DFT results

We ran RPBE//rev-vdW-DF2 on adsorbed TiCl$_{4}$ on the silicon-terminated (111) surface of C54-phase TiSi$_{2}$ already bearing 10.3 chlorine adatoms per square nanometer (lateral cell area: 1.36 nm²) (remark: may include a further rebuilding of the surface; a rough estimate, and no saddle; the path's top lies elsewhere) and found that its energy barrier for the molecule to penetrate the adlayer, relative to the gas phase is 1.90 eV.

We ran optB88-vdW//rev-vdW-DF2 on Al(CH$_{3}$)$_{3}$ adsorbed on the Al-terminated (001) face of θ-CuAl$_{2}$ after chlorine preadsorption to 8.2 atoms per nm² (lateral cell area: 1.46 nm²) (remark: a rough estimate, and no saddle; the path's top lies elsewhere) and found that its energy barrier for the molecule to penetrate the adlayer, relative to the gas phase is 0.23 eV.

We ran r2SCAN+rVV10//rev-vdW-DF2 on Al(C$_{2}$H$_{5}$)$_{3}$_ad on the NiAl(110) facet terminated by both Al and Ni and already bearing C$_{2}$H$_{5}$ at a surface density of 5.3 nm⁻² (lateral cell area: 0.94 nm²) (remark: a rough estimate, and no saddle) and found that its energy barrier for the molecule to penetrate the adlayer, relative to the gas phase is 0.62 eV.